{"compound": "RuP2O7", "space_group": "P-1", "method": "r2SCAN", "rms displacement at 298 K (O, a) [Å]": 0.094, "rms displacement at 298 K (O, b) [Å]": 0.096, "rms displacement at 298 K (O, c) [Å]": 0.090}